DFT results

| Compound | Case | Functional | Remark | Result |
|---|---|---|---|---|
| initially clean Al(110) with 8.9 F atoms added per nm² | recoil ejection of AlF from the surface, AlF kicked as a unit along the outward surface normal, shared ligands included, bound by 7 Al-Al and 1 F-Al bonds, Al 4.31 Å below the topmost atom, 0.90 nm² supercell, T = 0 K, one 6.032 eV recoil trajectory | r2SCAN molecular dynamics | - | gain in potential energy (at 592.42 fs) 4.32 eV; gain in potential energy (at 621.84 fs) 4.25 eV |
| H/Si(111) at 1 ML on top Si sites, with an excess of 1.7 H per nm² | recoil ejection of H from the surface, single trajectory, topmost H bonded to 1 surface Si atom and given 3.591 eV of kinetic energy along the outward normal, 1.15 nm² supercell, T = 0 K | r2SCAN molecular dynamics | - | gain in potential energy (at 2.18 fs) 1.13 eV; gain in potential energy (at 5.09 fs) 2.50 eV; gain in potential energy (at 9.58 fs) 3.10 eV; gain in potential energy (at 14.97 fs) 3.32 eV |
| initially bare monoclinic HfO2(-111), after adding 10.7 HF per nm² | one impact of a neutral 25 eV Ar atom, projectile launched perpendicular to the surface, aimed to miss hydrogen 0.3 Å deep by 1.26 Å and fluorine 0.2 Å deep by 1.79 Å, 0 K substrate, depths taken from the highest host atom, negative above it | r2SCAN molecular dynamics | the total energy wasn't well conserved; one trajectory, not a mean | gain in potential energy (at 1.2 fs) -0.02 eV; gain in potential energy (at 7.1 fs) 0.07 eV; gain in potential energy (at 13 fs) 0.73 eV; gain in potential energy (at 19.1 fs) 2.72 eV; gain in potential energy (at 25.6 fs) 4.21 eV; gain in potential energy (at 32.8 fs) 7.81 eV |
| amorphous SiO2 with fluorine, reconstructed | one impact of a neutral 5 eV O atom, projectile launched perpendicular to the surface, aimed to miss fluorine 1.4 Å deep by 0.56 Å and silicon 2.3 Å deep by 0.92 Å, 0 K substrate, depths taken from the highest host atom, negative above it | r2SCAN molecular dynamics | the total energy wasn't well conserved; one trajectory, not a mean; a learned potential made the glass | gain in potential energy (at 72.8 fs) 3.61 eV; gain in potential energy (at 88.6 fs) 2.81 eV; gain in potential energy (at 114.9 fs) 2.20 eV; gain in potential energy (at 139.1 fs) 2.66 eV; gain in potential energy (at 220.1 fs) 2.05 eV; gain in potential energy (at 261.8 fs) 1.98 eV |
| reconstructed bare β-Si3N4(0001) | one impact of a neutral 25 eV Ar atom, incident normally, aim point 0.1 Å from the uppermost atom, N, path passing top-level N at 0.10 Å and Si 0.6 Å below the top at 1.47 Å, slab at 0 K, depth is distance below the host's highest atom, negative above it | r2SCAN molecular dynamics | one trajectory, not a mean | gain in potential energy (at 57.2 fs) 16.75 eV; gain in potential energy (at 97.9 fs) 16.14 eV; gain in potential energy (at 165 fs) 12.23 eV; gain in potential energy (at 215.3 fs) 11.61 eV; gain in potential energy (at 265.8 fs) 9.57 eV; gain in potential energy (at 317.6 fs) 8.86 eV |
| initially bare TiN(100), then modified (N replaced by 3 F: 1.4 per nm²) | recoil ejection of Ti from the surface, kick along the outward normal to the Ti atom, which has 4 Ti-N and 1 Ti-F bonds to the surface and lies 2.04 Å below the highest atom, 0.71 nm² cell at 0 K, one trajectory after a recoil of 9.235 eV | r2SCAN molecular dynamics | - | gain in potential energy (at 8.86 fs) 1.15 eV; gain in potential energy (at 18.52 fs) 2.06 eV; gain in potential energy (at 27.3 fs) 3.27 eV; gain in potential energy (at 39.45 fs) 4.85 eV; gain in potential energy (at 54.19 fs) 5.83 eV; gain in potential energy (at 68.17 fs) 6.35 eV |
| unterminated amorphous Al2O3 | one impact of a neutral 50 eV Ar atom, projectile launched perpendicular to the surface, aimed to miss oxygen 0.6 Å deep by 0.79 Å and aluminum 1.2 Å deep by 0.88 Å, 0 K substrate, depths taken from the highest host atom, negative above it | r2SCAN molecular dynamics | one trajectory, not a mean; a learned potential made the glass | gain in potential energy (at 31.6 fs) 17.94 eV; gain in potential energy (at 52.6 fs) 27.52 eV; gain in potential energy (at 79.8 fs) 29.62 eV; gain in potential energy (at 101.3 fs) 25.58 eV; gain in potential energy (at 139.3 fs) 22.11 eV; gain in potential energy (at 157.9 fs) 20.51 eV |
| Mo(110), with half a layer of O in threefold hollows (2×1) | one impact of a neutral 50 eV Ar atom, incident along the normal, on a line that passes 0.72 Å from O 1.1 Å above the top and 0.97 Å from Mo 0.1 Å below the top, slab at 0 K, depths below the host's highest atom, negative above it | r2SCAN molecular dynamics | one trajectory, not a mean | gain in potential energy (at 387.8 fs) 9.98 eV |